near-interface N dangling bond back-bonded to two Si and one Ga for Si3N4 on polar GaN faces, 1.3 Å into the amorphous Si3N4 from interface 1, the Ga face, (0001), of GaN against Si3N4, total charge 0, reaction: N-H + H′2 → N-H′ + HH′ | r2SCAN meta-GGA (remark: one path at one site in one model; an end point may not be fully relaxed; the path dips below its end; not checked against measurements) | energy of the final state relative to the neutral passivated site alone and H2 in the gas 1.20 eV
pristine (0001) facet of Ru, ordered monolayer of the phosphonic acid C8H19O3P (R-PO(OH)2 → RPO3H* + ½ H2, R = octyl), coverage 4.54 molecules nm⁻², 2 per surface cell | optB88-vdW on rev-vdW-DF2 geometries (remark: not checked against measurements; noisy by about 0.05 eV) | work function of the uncoated surface 5.32 eV
amorphous SiO2 slab terminated with OH at an areal density of 4.1 nm⁻², etch step (*O)SiF3 + FNO(g) → *ONO + SiF4(g) (FNO breaking the last Si-O back bond; once the site has reacted with 2 HF), reacting Si initially has nearest neighbors F at 1.56, 1.57 and 1.57 Å and O at 1.60 Å and loses its bond to the one at 1.60 Å, 1.45 nm² cell | transition-state theory on HSE06-D3(BJ)//r2SCAN+rVV10 with a CCSD(T) cluster correction (remark: r2SCAN+rVV10 missed its lab check on barriers; a lower path may exist; one patch of a glass that a learned potential made; one site of one small amorphous model; the products lie above the transition state; the surface is metastable, as it has a lower form) | log10 of the rate of crossing the barrier in s⁻¹ (from the gas at 1 Torr, per free site, 25 °C) -0.2 | log10 of the rate of crossing the barrier in s⁻¹ (from the gas at 1 Torr, per free site, 250 °C) 0.6 | log10 of the rate of crossing the barrier in s⁻¹ (from the gas at 1 Torr, per free site, 600 °C) 1.1 | log10 of the rate constant of crossing the barrier in s⁻¹ (from the adsorbed state, 25 °C) 4.8 | log10 of the rate constant of crossing the barrier in s⁻¹ (from the adsorbed state, 250 °C) 7.6 | log10 of the rate constant of crossing the barrier in s⁻¹ (from the adsorbed state, 600 °C) 9.1
gaseous TaCl5(thf), thf: tetrahydrofuran | PBE0-D3(BJ) | shortest Ta-Cl distance (centre to ligand) 2.264 Å | longest Ta-Cl distance (centre to ligand) 2.330 Å | Ta-O distance (centre to ligand) 2.218 Å | intrinsic atomic orbital charge on the central Ta 1.34 e | Bader charge on the central Ta 2.71 e
amorphous In-Ga-Zn-O (In:Ga:Zn = 3:1:1), O atom (bonded to 3 In at 2.04 to 2.08 Å), defect-free quenched configuration #1 | r2SCAN meta-GGA (remark: such values missed their lab check; a learned potential made the glass) | quadrupole coupling C_Q of ¹⁷O 4.04 MHz | field-gradient asymmetry η 0.35
O vacancy filled by one H in amorphous In-Ga-Zn oxide, In:Ga:Zn atomic ratio 2:1:2, 0 charge state, H–Ga bond lengths 1.68 Å and 1.89 Å, shortest H···O distance 2.56 Å | r2SCAN meta-GGA (remark: a learned potential made the glass) | Bader charge of H -0.46 e
H-transfer step from adsorbed CH2CHCH to the Mo(110) surface, CH2CHCH* → CHCHCH* + H* | optB88-vdW//rev-vdW-DF2 (remark: not checked against measurements) | reaction energy (each species adsorbed separately) -0.37 eV
diamond cubic Si (Fd-3m), nitrogen-platinum pair (N_Si–Pt_Si), charge +1, C3v symmetry, local vibrational mode: the only one, 2-fold degenerate | HSE06 at r2SCAN's lattice | harmonic wavenumber (64-site cell) 585 cm-1
InGaZnO4 (P2/m), nitrogen-vacancy pair (N_O–V_O), cation-ordered cell, pair of O sites: 2 Ga + 2 Zn neighbours, average bond length 1.99 Å, and 2 Ga + 2 Zn neighbours, average bond length 2.03 Å, M = 1 μB at charge 0, M = 0 μB at charge -1 | DD-r2SCAN (remark: one charge is never the lowest (negative U); from an extrapolated curve; such barriers missed their lab check, and real ones can be far lower) | classical capture barrier from the configuration-coordinate curves (hole capture at charge -1) 1.42 eV
a-Si3N4 slab terminated by NH2 (4.3 nm⁻²) and NH (4.3 nm⁻²), reaction N-H* + MoO2(acac)2 → N-MoO2(acac)* + Hacac (MoO2(acac)2 = bis(acetylacetonato)dioxomolybdenum) at a full inhibitor layer of acetylacetone (enol) (bound by Hacac + NH2* → C5H7O2* + NH3; 3.4 per nm²), less one molecule per cell,, 1.16 nm² slab cell, gas phase at 10 Pa | transition-state theory on rev-vdW-DF2//r2SCAN+rVV10 (remark: not checked against measurements; crowded by its periodic images; its edge-sharing tetrahedra may be unusually reactive; one patch of a glass that a learned potential made; the slab has a lower form; with estimated vibrations) | log10 of the net rate per site in s⁻¹, ignoring competing reactions (150 °C) -17.2 | log10 of the net rate per site in s⁻¹, ignoring competing reactions (250 °C) -14.5 | log10 of the net rate per site in s⁻¹, ignoring competing reactions (350 °C) -12.6
wurtzite GaN with Nd on 4.17% of the cation sites, stress-free, one quasi-random Ga46Nd2N48 cell, uniform polarization reversal through the layered hexagonal structure | DFT (PBEsol) (remark: the same calculation in r2SCAN+rVV10 missed its lab check; real films switch at far lower fields) | intrinsic coercive field from the path's steepest slope (forward) 37.5 MV/cm | intrinsic coercive field from the path's steepest slope (backward) 37.5 MV/cm
dissociation step *Al(CH3)3I → *Al(CH3)2I + *CH3 on the (111) facet of Cu | harmonic transition-state theory on RPBE//rev-vdW-DF2 | log10 of the backward rate constant in s⁻¹ (300 °C, per site at unit coverages) 5.2
pair of neutral Cs and Au atoms in vacuum, lowest-energy electronic solution found, classical scattering integral over the repulsive part of the pair potential, energy as E_CM | scalar-relativistic CCSD(T) (remark: not checked against measurements) | momentum-transfer cross section (at 100 eV) 5.92 Å² | momentum-transfer cross section (at 300 eV) 3.94 Å²
3C-SiC (F-43m), Se on C's site, charge +2, no free-carrier scattering, 1e20 defects/cm³ | r2SCAN + T-matrix and Boltzmann transport (remark: this method missed its lab check on dopants that give free carriers; the defect's scattering is probably a little low; may not be converged in the phonon mesh) | lattice thermal conductivity at 200 K 305 W/(m K) | lattice thermal conductivity at 400 K 171 W/(m K) | lattice thermal conductivity at 600 K 123 W/(m K)
isolated cobalt adatom at an A step on Co(0001) | transition-state theory on r2SCAN+rVV10 with RPBE's prefactor (remark: this method missed its lab check on barriers; the prefactor is assumed, and may be tenfold off) | rate per path of descending the step by exchange (25 °C) 1.7e+08 s⁻¹ | rate per path of descending the step by exchange (100 °C) 1.2e+09 s⁻¹ | rate per path of descending the step by exchange (250 °C) 1.1e+10 s⁻¹ | rate per path of descending the step by exchange (400 °C) 3.6e+10 s⁻¹
reaction of surface-bound Mo(NH)I2 with one hydrogen adatom that leaves Mo(NH)I and HI adsorbed on the Mo/N-terminated (001) face of beta-phase Mo2N | r2SCAN+rVV10//rev-vdW-DF2 (remark: this method puts whole depositions too far uphill; the program warned about an electronic state) | reaction energy (each species adsorbed separately) 2.03 eV
non-crystalline In-Ga oxide of metal composition In:Ga = 1:2, Ga atom (neighbours O at 1.82, 1.94 and 1.98 Å; nearest metal Ga at 2.89 Å; 1.78 Å from the defect) with the most spin in its sphere at an O vacancy (charge +1; the missing O was bonded to 3 Ga; nearest metals Ga at 1.8 Å, Ga at 2.3 Å, Ga at 2.7 Å, Ga at 2.9 Å and Ga at 3.0 Å) | HSE06 on r2SCAN geometries (remark: a learned potential made the glass; it may ionize in a larger cell; this form is never the stable one in HSE06) | net s spin on the atom (in its PAW sphere) 0.170 electrons | net p spin on the atom (in its PAW sphere) 0.112 electrons | net d spin on the atom (in its PAW sphere) 0.005 electrons
gas-phase abstraction from SiCl(CH3)3 by atomic hydrogen to form SiCl(CH2)(CH3)2 and H2 | ωB97X-D3(BJ) | activation entropy at 298 K and 1 bar (from separated reactants, doublet path) -86.8 J/(mol K) | zero-point contribution to the activation enthalpy (from separated reactants, doublet path) -6.0 kJ/mol
monoclinic HfO2, substitutional copper on the hafnium site (Cu_Hf), spin magnetic moments of 1 and 0 μB in charge states -2 and -3, respectively | DD-r2SCAN (remark: such values missed their lab check) | relaxation energy (charge -2, from the geometry of charge -3) 1.12 eV | Huang Rhys factor (charge -2, from the geometry of charge -3) 25 | effective phonon energy (charge -2, along the -2/-3 configuration coordinate) 38 meV | relaxation energy (charge -3, from the geometry of charge -2) 1.13 eV | Huang Rhys factor (charge -3, from the geometry of charge -2) 28 | effective phonon energy (charge -3, along the -2/-3 configuration coordinate) 34 meV
amorphous In-Ga-Zn-O (In:Ga:Zn = 4:1:1), In atom (bonded to 6 O; 2.77 Å from the defect) at interstitial H (charge -1; as a hydroxyl; nearest metals Zn at 2.3 Å, In at 2.5 Å, In at 2.6 Å, In at 2.6 Å and In at 2.8 Å) | HSE06 on r2SCAN geometries (remark: such values missed their lab check, which had only other elements; a learned potential made the glass; it may ionize in a larger cell; metals trap two of the electrons, and in HSE06 such forms are almost never as stable as charge +1) | quadrupole coupling C_Q of ¹¹⁵In 236 MHz
MoO(NH2)2⁻(g) → Mo(NH2)2⁻(g) + O(g) | ωB97M-V//ωB97X-D3(BJ) (remark: not checked against measurements) | dissociation energy at 0 K 6.89 eV
SiH2I2* on Ni/Si-terminated NiSi(111) | RPBE//rev-vdW-DF2 (remark: the same calculation in rev-vdW-DF2 missed its lab check; some starts fell apart, so it may be short-lived) | adsorption energy (negative if bound) 0.23 eV | formation energy (against HI(g), SiH4(g) and H2(g)) -1.00 eV
thermal ALD of CuAl2 on Al-terminated θ-CuAl2(001) from Cu(hfac)2, then AlH(CH3)2, doses: 10 Pa for 2 s then 100 Pa for 10 s, with 5 s purges, hfac: hexafluoroacetylacetonate | a mean-field microkinetic model on rev-vdW-DF2 (worse than guessing on published processes) (remark: this model missed its lab check; the precursor already loosens a ligand as it lands; the model has no sink for the precursor's carbon, so any that stays limits growth; saturation is unsure, as dense layers rebuild the surface; by-products leave only because the model's crowding weakens their binding; the cycles deposit an excess of the co-reactant's metal, off the film's composition, with solid C favoured; the co-reactant alone keeps depositing its own metal) | net Al growth per cycle (300 °C) 49000 atoms/nm² | net Cu growth per cycle (300 °C) 0.99 atoms/nm²
Ta2N (P-31m), substitutional aluminum on the tantalum site (Al_Ta), chemical-potential range limited by precipitation of the pure elements or by vacancies forming spontaneously, without other compounds as competing phases | optB86b-vdW on r2SCAN geometries (remark: not checked against measurements) | solution energy (Ta-rich, Al from bulk Al) 1.36 eV | solution energy (N-rich, Al from bulk Al) -0.18 eV
C2H2(ads) → 2 CH(ads) on Ir(111) with 23.3 preadsorbed B atoms per nm², lateral cell area: 1.03 nm² | rev-vdW-DF2 (remark: this method missed its lab check on clean surfaces' barriers; the surface itself rearranges; the layer rearranges into a higher form than its reference, and a lower one may exist; the saddle has no imaginary mode on a rigid slab; the search may have missed a lower arrangement of the layer) | activation barrier from the adsorbed reactant 1.39 eV
bixbyite In2O3 (Ia-3), Mo on In's site, on the In site with 6 O neighbours at a mean 2.19 Å, net spin 0 μB at charge +3 and 1 μB at charge +2 | HSE06 hybrid DFT (remark: the host also self-traps holes; such barriers missed their lab check, and real ones can be far lower) | classical capture barrier from the configuration-coordinate curves (hole capture at charge +2) 0.17 eV | Marcus capture barrier (hole capture at charge +2) 0.14 eV
periclase (MgO), nitrogen-sodium pair (N_O–Na_Mg), charge +3, C1 symmetry, local vibrational mode: the 2nd highest of 3, an asymmetric O-N-O stretch | RPBE at r2SCAN's lattice (remark: its lab check passed, but had no case like this) | harmonic wavenumber 803 cm-1
anatase TiO2 with 4 Sc for Ti and 4 Sb for Ti in 8 formula units, lowest arrangement found, stress-free, space group I-4m2, the ideal anatase cell's axes a ≤ b | DFT-LDA (remark: not checked against measurements) | lattice constant a 3.891 Å | lattice constant b 3.891 Å | lattice constant c 10.334 Å | volume per formula unit 39.12 Å³
gas-phase reaction Bi(SiH3)3 → Bi(SiH3)2 + SiH3 | CCSD(T)//PBE0-D3(BJ) (remark: not checked against measurements) | bond dissociation enthalpy at 298 K 221.9 kJ/mol
the aqueous conversion of [MoO2(C2H5O2)(OH)(H2O)] (distorted octahedral, singlet, ligand bound by 1 alcohol O and 1 alcohol OH, protonated at coordinated alcohol O) to [MoO2(C2H6O2)(OH)2] (trigonal bipyramidal, singlet, ligand bound by 1 alcohol OH, protonated at alcohol O and coordinated alcohol O), balanced by liquid water; ligand, in any protonation state: ethylene glycol | PBE0-D3(BJ)/SMD//B3LYP-D4 with no outer waters (remark: not checked against measurements) | standard Gibbs energy change at 25 °C 7.8 kJ/mol
Lu3Ni7B2 (P63/mmc), r2SCAN structure | HSE06 hybrid DFT | mean Fermi velocity 4.29 ×10⁵ m/s
gas-phase reaction Ni(EtCp)2 + H2 → Ni(EtCp)H + EtCpH | transition-state theory on r2SCAN-D4//PBE0-D3(BJ) (remark: not checked against measurements; the saddle lies below the separated products; oxidative addition wasn't searched) | log10 of the rate per molecule in s⁻¹ under 100 Pa of the co-reactant (200 °C) -10.9 | log10 of the rate per molecule in s⁻¹ under 100 Pa of the co-reactant (300 °C) -8.3 | log10 of the rate per molecule in s⁻¹ under 100 Pa of the co-reactant (400 °C) -6.5